DFT results

gas-phase electron-impact dissociative ionization e + Se(CF3)Cl → SeCl⁺ + CF3 + 2e by B2GP-PLYP-D3(BJ)//ωB97X-D3(BJ) (remark: not checked against measurements) → thermodynamic threshold energy at 0 K 11.69 eV
I⁻ formation from gaseous CF3CH2I by electron-induced ion-pair dissociation, leaving a rearranged CF3CH2⁺ fragment, parent molecule: 1,1,1-trifluoro-2-iodoethane by ωB97M-V//ωB97X-D3(BJ) (remark: not checked against measurements) → thermodynamic threshold energy at 0 K 8.21 eV
the gas-phase ion-pair formation e⁻ + SiH3(NEt2) → SiH3⁻ + NEt2⁺ (rearranged) + e⁻ by r²SCAN-D4//ωB97X-D3(BJ) (remark: not checked against measurements) → thermodynamic threshold energy at 0 K 7.37 eV
the gas-phase dissociative electron attachment e⁻ + ZnMe(OSiMe3) → ZnMe + OSiMe3⁻ by r²SCAN-D4//ωB97X-D3(BJ) (remark: not checked against measurements) → thermodynamic threshold energy at 0 K 1.66 eV
gas-phase ion-pair formation e⁻ + IrMeCl → IrCl⁻ + CH3⁺ + e⁻ by PBE0-D3(BJ)//ωB97X-D3(BJ) (remark: not checked against measurements; a ground state's spin is unsure) → thermodynamic threshold energy at 0 K 10.83 eV
reaction Fe(NO)2(g) + e⁻ → Fe(NO)⁺(g) + NO⁻(g) + e⁻ by PBE0-D3(BJ)//ωB97X-D3(BJ) (remark: not checked against measurements) → thermodynamic threshold energy at 0 K 9.49 eV
the gas-phase dissociative ionization e⁻ + CHF2Cl → CHF2 + Cl⁺ + 2 e⁻ by PBE0-D3(BJ)//ωB97X-D3(BJ) → thermodynamic threshold energy at 0 K 16.58 eV
gas-phase dissociative ionization e⁻ + BMe(OH2) → B(OH2) + CH3⁺ + 2 e⁻ by r²SCAN-D4//ωB97X-D3(BJ) (remark: not checked against measurements) → thermodynamic threshold energy at 0 K 13.71 eV
gas-phase dissociative electron attachment e⁻ + GeMeI3 → GeI3⁻ + CH3 by B2GP-PLYP-D3(BJ)//ωB97X-D3(BJ) (remark: not checked against measurements) → thermodynamic threshold energy at 0 K -0.76 eV
gas-phase dissociative ionization e⁻ + Mg(OMe) → Mg + OCH3⁺ (rearranged) + 2 e⁻ by PBE0-D3(BJ)//ωB97X-D3(BJ) (remark: not checked against measurements) → thermodynamic threshold energy at 0 K 9.75 eV
gas-phase dissociative electron attachment e⁻ + furan → C4H3O⁻ (SMILES [c]1ccoc1) + H by ωB97M-V//ωB97X-D3(BJ) (remark: not checked against measurements) → thermodynamic threshold energy at 0 K 3.50 eV
the gas-phase ion-pair formation e⁻ + RuMeF → RuMe⁺ + F⁻ + e⁻ by ωB97M-V//ωB97X-D3(BJ) (remark: not checked against measurements; a ground state's spin is unsure) → thermodynamic threshold energy at 0 K 8.71 eV
gas-phase reaction e + Sn(SiH3)2 → SiH3⁺ + Sn(SiH3) + 2e by PBE0-D3(BJ)//ωB97X-D3(BJ) (remark: not checked against measurements) → thermodynamic threshold energy at 0 K 10.42 eV
dissociative attachment of a free electron to MoF4Cl (gas phase, products MoF4⁻ and Cl) by CCSD(T)//ωB97X-D3(BJ) (remark: not checked against measurements; some of this molecule's thresholds have a large triples correction) → thermodynamic threshold energy at 0 K 0.11 eV
gas-phase reaction e + BH2Br → BHBr + H⁺ + 2e by ωB97M-V//ωB97X-D3(BJ) (remark: not checked against measurements) → thermodynamic threshold energy at 0 K 17.94 eV
gas-phase dissociative electron attachment e⁻ + AsCl2(NHMe) → AsCl(NHMe) + Cl⁻ by ωB97M-V//ωB97X-D3(BJ) (remark: not checked against measurements) → thermodynamic threshold energy at 0 K -0.25 eV
the gas-phase dissociative electron attachment e⁻ + MeSH → CH3 + SH⁻, parent molecule: methanethiol by B2GP-PLYP-D3(BJ)//ωB97X-D3(BJ) (remark: not checked against measurements) → thermodynamic threshold energy at 0 K 0.85 eV
electron-induced heterolytic cleavage CBr2I2 → CBrI2⁺ + Br⁻ in the gas phase by ωB97M-V//ωB97X-D3(BJ) (remark: not checked against measurements) → thermodynamic threshold energy at 0 K 6.54 eV
dissociative electron attachment to gas-phase SiCl2(C2H4) yielding Cl⁻ and SiCl(C2H4) by CCSD(T)//ωB97X-D3(BJ) (remark: not checked against measurements) → thermodynamic threshold energy at 0 K 1.06 eV
gas-phase ion-pair formation e⁻ + Mg(allyl)2 → Mg(allyl)⁺ + allyl⁻ + e⁻ by PBE0-D3(BJ)//ωB97X-D3(BJ) (remark: not checked against measurements) → thermodynamic threshold energy at 0 K 8.41 eV
the gas-phase dissociative ionization e⁻ + ScS → Sc⁺ + S + 2 e⁻ by CCSD(T)//ωB97X-D3(BJ) (remark: not checked against measurements; a large triples correction) → thermodynamic threshold energy at 0 K 11.35 eV
gas-phase dissociative ionization e⁻ + SiCl4(PMe3) → SiCl4⁺ + PMe3 + 2 e⁻ by r²SCAN-D4//ωB97X-D3(BJ) (remark: not checked against measurements) → thermodynamic threshold energy at 0 K 11.35 eV
dissociative attachment of a free electron to WOS2 (gas phase, products WS2⁻ and O) by ωB97M-V//ωB97X-D3(BJ) (remark: not checked against measurements) → thermodynamic threshold energy at 0 K 3.77 eV
gas-phase EI fragmentation Pd(O2CH) + e⁻ → [O2CH]⁺ (rearrangement ion) + Pd + 2e⁻ by B2GP-PLYP-D3(BJ)//ωB97X-D3(BJ) (remark: not checked against measurements) → thermodynamic threshold energy at 0 K 10.39 eV